First-principles data

When La-site Pt in rhombohedral lanthanum aluminate (R-3c) is calculated with HSE06 hybrid DFT, the closest platinum–oxygen distance, charge state -1 is 2.08 Å, the distance of the Pt atom from the lattice site, charge -1 is 0.79 Å, the closest platinum–oxygen distance, charge state -2 is 2.20 Å, the distance of the Pt atom from the lattice site, charge -2 is 0.54 Å, the closest platinum–oxygen distance, charge state -3 is 2.56 Å and the distance of the Pt atom from the lattice site, charge -3 is 0.10 Å.

We ran HSE06 hybrid DFT on Hf-site Pt in ordered Hf$_{0.5}$Zr$_{0.5}$O$_{2}$ (P-1) (atomically ordered alloy) and found that its closest platinum–oxygen distance, charge state +2 is 1.92 Å, its distance of the Pt atom from the lattice site, charge +2 is 0.07 Å, its closest platinum–oxygen distance, charge state +1 is 1.90 Å, its distance of the Pt atom from the lattice site, charge +1 is 0.31 Å, its closest platinum–oxygen distance, charge state 0 is 1.95 Å and its distance of the Pt atom from the lattice site, charge 0 is 0.30 Å.